Computed values

Calculations on the (010) surface of IrSb2 [P21/c] (6.6 Å film) with DFT-LDA (remark: doubtful: it includes the strain energy of another functional's geometry) yield a specific surface energy of 1.36 J/m^2.